Simulation summary

harmonic transition-state theory on r2SCAN+rVV10//rev-vdW-DF2 gives the reaction TiCp2* → Ti(cyclo[CCHCHCHCH])(Cp)* + H* on Si-terminated C49-TiSi2(021) (axes a < c < b) (remark: the same calculation in rev-vdW-DF2 missed its lab check on barriers; the surface itself rearranges) a log10 of the rate constant of the forward reaction in s⁻¹ at 200 °C of 11.6, a log10 of the rate constant of the forward reaction in s⁻¹ at 300 °C of 11.8, a log10 of the rate constant of the forward reaction in s⁻¹ at 400 °C of 12.0 and a base-10 logarithm of the per-site reverse rate constant in s⁻¹ at 300 °C and unit coverages of 0.8.

harmonic transition-state theory on RPBE//rev-vdW-DF2 gives H$_{2}$* dissociation to 2 H* on Rh(211) pre-covered with 5.6 Cl atoms/nm² (simulation cell of 1.07 nm² in the surface plane) a log10 of the rate constant of the forward reaction in s⁻¹ at 200 °C of 13.0, a log10 of the rate constant of the forward reaction in s⁻¹ at 300 °C of 13.1, a log10 of the rate constant of the forward reaction in s⁻¹ at 400 °C of 13.1, a base-10 logarithm of the per-site reverse rate constant in s⁻¹ at 300 °C and unit coverages of 9.6 and a log10 of the reactive sticking coefficient at 300 °C, neglecting site blocking by the layer of -1.5.